Computed values

DFT-r2SCAN predicts that Sr$_3$Zn$_3$In in C2/m has a cell volume per atom of 29.4 Å³/atom.

DFT-r2SCAN predicts that CaRhPtGe$_2$ in I$\bar{4}$m2 has an Im ε$_{inter}$ at ħω = 3 eV of 9.7 and an Im ε$_{inter}$ at ħω = 5 eV of 6.2.